Calculated properties

Calculations on NH2 on clean Cu(110) (associative (non-dissociative) adsorption at 0.93 nm⁻²) with RPBE yield a shortest bond length between an N atom of the adsorbate and an Cu atom of the surface of 1.97 Å.